Simulation summary

According to r²SCAN, La4Pd3Rh (#2) (+2% biaxial strain in the (001) plane) has an a-axis lattice constant of 7.607 angstrom, a b lattice parameter of 7.623 angstrom, a unit cell dimension c of 7.827 angstrom, a D_calc of 7.957 g cm⁻³, a mean nearest-neighbour (NN) spacing of 2.992 angstrom and a distance from lanthanum to the closest atom in its first coordination shell of 2.954 angstrom.
According to PBEsol+DMFT, ordered CrSCl0.5I0.5 (#25) has a theoretical band gap of 1.00 eV.
According to PET-MAD-S 1.6 (machine-learned potential), Cd3AlGa2Bi3Te3 (Cm) (Cm order with 67% unlike pairs) has a volume of 33.7 Å³ per atom.
According to r²SCAN, PbGe9 (#119) has an a-axis lattice constant of 4.097 angstrom, a unit cell dimension c of 29.17 angstrom, a D_calc of 5.841 g cm⁻³, a mean nearest-neighbour (NN) spacing of 2.496 angstrom, a distance from lead to the closest atom in its first coordination shell of 2.666 angstrom and a maximum first-shell bond length around lead of 2.666 angstrom.